Simulation summary

When the I$_1$ stacking fault on (0001) in cadmium sulfide (P6$_3$mc, #186) (in-plane biaxial strain of −2% (negative = compressive)) is calculated with LDA on r2SCAN geometries, the step in an electron's potential energy across the fault (going towards the cation face) is -0.018 eV. When solid Zr(hmds)2Cl2 (molecular crystal, space group P212121, 4 formula units per primitive cell, hypothetical packing copied from the Ti analogue) is calculated with PBE0-D4//rev-vdW-DF2 (remark: the same calculation in rev-vdW-DF2 missed its lab check on differences between like compounds; the real compound may be bridged, and far less volatile), the static sublimation energy (no vibrations) is 106.9 kJ/mol, the sublimation enthalpy at 298 K (estimated as the static energy minus 2RT) is 102.0 kJ/mol and the D4 dispersion part of the static sublimation energy is 124.0 kJ/mol. We ran LAK on r2SCAN geometries on an O atom (bonded to 2 In and 2 Zn; 2.72 Å from the defect) at an O vacancy holding one H (charge -1; as H on metal; the missing O was bonded to 4 In; nearest metals In at 1.9 Å, In at 2.0 Å, In at 2.3 Å, In at 2.3 Å and Ga at 3.5 Å) in amorphous In-Ga-Zn oxide (In:Ga:Zn = 3:1:2) (remark: such values missed their lab check; a learned potential made the glass; metals trap two of the electrons, and in HSE06 such forms are almost never as stable as charge +1) and found that its quadrupole coupling C_Q of ¹⁷O is -2.82 MHz. We ran rev-vdW-DF2 on SiH$_2$I$_2$ adsorbed on Si-terminated IrSi(011) (axes b < a < c) (remark: some starts fell apart, so it may be short-lived) and found that its zero-point energy change on adsorption is -0.02 eV, its net Bader charge on the adsorbate is 0.09 e, its work function change on adsorption (one adsorbate per 1.57 nm²) is -0.41 eV and its highest harmonic wavenumber of the adsorbate is 2163 cm-1. We ran ωB97M-V without VV10//ωB97X-D3(BJ) on gaseous SnCl3(NEt2) (name: trichloro(diethylamido)tin) (remark: not checked against measurements) and found that its mean static electronic polarizability is 20.2 Å³. We ran r²SCAN on a Si dangling bond (backed by one Ge, one O and one Si) with As in place of the Si near the interface of HfO2/SiO2 on Si0.75Ge0.25(001) strained to Si (0.6 Å into the Si0.75Ge0.25 from interface 1, the upper (001) face of Si0.75Ge0.25 against SiO2) (remark: one site in one model; one charge is only metastable; the same calculation in HSE06 missed its lab check) and found that its transition level above valence band of Si0.75Ge0.25 (0/-1) is 0.87 eV, its transition level above valence band of Si0.75Ge0.25 (0/-2) is 0.79 eV and its transition level above valence band of Si0.75Ge0.25 (-1/-2) is 0.71 eV. We ran rev-vdW-DF2 on r2SCAN+rVV10 geometries on one yttrium atom on free-standing monolayer 1H-MoS$_2$ with oxygen in place of one sulfur of the upper face (remark: the same calculation in r2SCAN+rVV10 missed its lab check) and found that its binding energy (at its deepest site, against the free atom, positive if bound) is 3.80 eV, its energy relative to the free atom (at the transition state for passing through) is 1.11 eV, its energy relative to an adatom on the pristine sheet (at its deepest site) is -1.27 eV and its energy relative to an adatom on the pristine sheet (at the transition state for passing through) is 3.65 eV. When the gas-phase dissociative ionization e⁻ + HfMe(NMe2) → Hf(NMe2) + CH3⁺ + 2 e⁻ is calculated with ωB97M-V//ωB97X-D3(BJ) (remark: not checked against measurements; the spin-orbit correction may lower a closed shell slightly too much), the thermochemical threshold energy at 0 K is 12.76 eV. We ran harmonic transition-state theory on optB88-vdW//rev-vdW-DF2 on PF* + * → F* + P* on Al/Ni-terminated NiAl(110), with * a surface site (remark: the same calculation in rev-vdW-DF2 missed its lab check on barriers; the saddle is mainly another motion than the bond's breaking) and found that its log10 of the forward rate constant in s⁻¹ (200 °C) is 7.4, its log10 of the forward rate constant in s⁻¹ (300 °C) is 8.4, its log10 of the forward rate constant in s⁻¹ (400 °C) is 9.0 and its log10 of the backward rate constant in s⁻¹ (300 °C, per site at unit coverages) is 0.8. We ran rev-vdW-DF2//r2SCAN+rVV10 on the removal of one surface atom as TiF4(g) on initially bare rutile TiO2(110), after replacing 1.7 O per nm² by 2 F each (1.15 nm² cell) (remark: not checked against measurements; a rebuilt layer, which a real surface needn't reach; an upper bound; sensitive to the slab's thickness) and found that its removal energy (at the easiest site found, with any ligands taken from the surface) is 5.45 eV. We ran r2SCAN-D4//ωB97X-D3(BJ) on gaseous MoCl3I (remark: the singlet is spin-contaminated, so the true gap may be twice this) and found that its energy of the singlet relative to the triplet is 41.2 kJ/mol. We ran r²SCAN on oxygen interstitial defect in amorphous In-Ga-Zn oxide of metal composition In:Ga:Zn = 3:1:1 (charge -1, with O bonded to Ga at 1.86 Å, Zn at 1.95 Å, In at 2.06 Å) (remark: a learned potential made the glass) and found that its Bader charge of that O is -1.20 e. We ran HSE06 on Pca2₁ Hf$_{0.5}$Zr$_{0.5}$O$_2$:N (6.25% anion-site substitution, 3.12% of O sites vacant for charge compensation) (mechanically free, single Hf$_{16}$Zr$_{16}$O$_{58}$N$_4$ SQS, monodomain, long axis as 1, polarization as 3, sign of P taken from the fluorite reference) (remark: not checked against measurements) and found that its piezoelectric constant e31 is -0.46 C/m², its piezoelectric constant e32 is -0.98 C/m², its piezoelectric constant e15 is -0.08 C/m² and its piezoelectric constant e24 is 0.87 C/m². We ran harmonic transition-state theory on r2SCAN+rVV10//rev-vdW-DF2 on the surface reaction SiHF$_2$_ads → SiHF_ads + F_ads on single-crystal Ir(211) (remark: the same calculation in rev-vdW-DF2 missed its lab check on barriers) and found that its log10 of the forward rate constant in s⁻¹ (200 °C) is 2.6, its log10 of the forward rate constant in s⁻¹ (300 °C) is 4.3, its log10 of the forward rate constant in s⁻¹ (400 °C) is 5.6 and its log10 of the backward rate constant in s⁻¹ (300 °C, per site at unit coverages) is 6.8. We ran RPBE//rev-vdW-DF2 on the surface reaction PF$_2$_ads → PF_ads + F_ads on NiSi(010) terminated by both Ni and Si atoms (axis convention b < a < c) and found that its activation barrier from the adsorbed reactant is 0.23 eV. When the gas-phase reaction MoO2Br2 + HOSiH2OSiH2OH → MoO(OSiH2OSiH2OH)(OH)Br2 (second reactant: a molecular model of a pair of neighbouring silanols; surface modeled: silica) is calculated with ωB97X-D3(BJ) (remark: another of the model's groups binds in the highest saddle, which may lie too low), the activation entropy at 298 K and 1 bar (from separated reactants, singlet path) is -218.2 J/(mol K) and the zero-point contribution to the activation enthalpy (from separated reactants, singlet path) is -3.5 kJ/mol. When Si on Hf's site next to interstitial N in monoclinic HfO2 (P21/c) (charge +3, C1 symmetry, local vibrational mode: the 2nd highest of 4) is calculated with r²SCAN (remark: its lab check passed, but had no case like this), the isotope shift of the harmonic wavenumber (¹⁵N in place of ¹⁴N at the defect's N) is -16.8 cm-1 and the isotope shift of the harmonic wavenumber (¹⁸O in place of ¹⁶O at an O 1.36 Å from the defect's N) is -9.7 cm-1. We ran r²SCAN on a Zn atom (bonded to 4 O; 2.56 Å from the defect) at interstitial H (charge -1; as a hydroxyl; nearest metals Ga at 2.4 Å, Zn at 2.6 Å, Zn at 2.6 Å, In at 2.8 Å and Ga at 2.9 Å) in amorphous 2:2:1 indium-gallium-zinc oxide (remark: not checked against measurements; a learned potential made the glass; it may ionize in a larger cell; metals trap two of the electrons, and in HSE06 such forms are almost never as stable as charge +1; without the cell's charged background, about 0.2 eV higher per unit of positive charge; with the core hole its sign may differ) and found that its initial-state Zn 1s binding-energy shift (relative to its element's mean in the defect-free film) is -0.03 eV and its initial-state Zn 1s binding-energy shift (relative to the same atom without the defect) is -0.03 eV. We ran PBE0-D3(BJ)//ωB97X-D3(BJ) on gaseous MoH2⁻ (sextet, anion of: molybdenum dihydride) (remark: the quartet is spin-contaminated, so the true gap may differ much) and found that its electronic energy of the quartet relative to the sextet is 0.61 eV. We ran ωB97M-V/SMD//B3LYP-D4 on the aqueous cleavage of the Si-N bond of Si(OH)3-NH2 (a cluster model of silicon nitride) by NH2OH (by its O) (associative pathway, 3 additional explicit waters, etchant concentration 1 mol/L) (remark: this method missed its lab check) and found that its electronic energy of the reactant complex relative to the separated reactants is -44.1 kJ/mol, its electronic energy of the first transition state relative to the separated reactants (Si-O forms) is -28.6 kJ/mol, its electronic energy of the first intermediate relative to the separated reactants (adduct) is -46.5 kJ/mol, its electronic energy of the second transition state relative to the separated reactants (H transfer) is -40.0 kJ/mol, its electronic energy of the second intermediate relative to the separated reactants (adduct) is -74.2 kJ/mol and its electronic energy of the third transition state relative to the separated reactants (Si-N breaks) is -47.6 kJ/mol. Experimentally, Pt (Fm-3m) has a work function of 5.65 eV (thermionic). We ran PBEsol on a (557)-oriented surface of platinum (Fm$\bar{3}$m, #225) (vicinal to (111), no surface reconstruction) (remark: not checked against measurements) and found that its work function is 5.77 eV. When the isolated neutral La–Tl diatomic system (b = 0 trajectory on the lowest electronic state found, as a function of relative translational energy) is calculated with scalar-relativistic PBE0 (remark: not checked against measurements), the distance of closest approach (at 300 eV) is 1.047 Å, the distance of closest approach (at 1000 eV) is 0.788 Å and the distance of closest approach (at 3000 eV) is 0.580 Å. When the reaction CH2* → CH* + H* on Co(0001) is calculated with optB88-vdW//rev-vdW-DF2 (remark: not checked against measurements), the reaction energy (each species adsorbed separately) is -0.37 eV. We ran ωB97X-D3(BJ) on the product complex (PC) for the ligand exchange ZrF$_4$(g) + AlH$_3$(g) → ZrHF$_3$(g) + AlH$_2$F(g) (S = 0) and found that its Zr-F distance (bond that the reaction breaks) is 2.16 Å, its Zr-F Mayer bond order (bond that the reaction breaks) is 0.36, its Al-H distance (bond that the reaction breaks) is 4.04 Å, its Al-H Mayer bond order (bond that the reaction breaks) is 0.00, its Zr-H distance (bond that the reaction forms) is 1.83 Å and its Zr-H Mayer bond order (bond that the reaction forms) is 0.98.